[r²SCAN] beta-YPS, Cr on the Si site, 10% Cr: calculated maximum bandgap in the neighbourhood of the Fermi energy = 2.222 eV, calculated energy separation between the highest filled and lowest empty states = 2.222 eV
[optB88-vdW] Zr5Ge3N (P63/mcm), C on the N site, 1 in 4 (remark: doubtful: it includes the strain energy of another functional's geometry): substitution energy E_sub = 2.01 eV